Simulation summary

LaMg₃Sb₃ (No. 148) by r²SCAN => r2SCAN gap without the coupling 1.06 eV
KGaGeSe₃ (No. 63) by r2SCAN + SOC => valence spin splitting 0.00 meV, valence spin splitting coefficient α 0.00 eV Å, conduction spin splitting 0.00 meV, conduction spin splitting coefficient α 0.00 eV Å
SbAsSe₃ (No. 62) by r2SCAN+rVV10 shifted to the HSE06 gap => calculated onset above band gap 0.22 eV, onset of direct absorption at 10 per μm 1.53 eV, direct absorption at 589 nm 40 per μm, efficiency of an ideal solar cell 0.5 μm thick by direct absorption 25.1 %
zinc(II) selenide (No. 160) by HSE06 => calculated least direct gap 2.43 eV, calculated band gap with spin-orbit coupling 2.29 eV, calculated least direct gap with spin-orbit coupling 2.29 eV; vs lab value: ZnSe (F-43m): band gap 2.58 eV (298 K, direct), band gap 2.6 eV (0 K)
CaLa₂Pt (No. 160) by r²SCAN => absorption of a small sphere in water (400 to 700 nm) 38 μm²/μm³, absorption of a small sphere in water (700 to 1350 nm) 6.7 μm²/μm³
AuSb2As2 (C2/m) by r2SCAN+rVV10 => states at the Fermi level 0.30 per eV per atom
Ag₄TeS (No. 15) by r²SCAN => volume 22.6 Å³/atom
WNi₄Ru (No. 216) by r²SCAN => energy of formation -0.01 eV/atom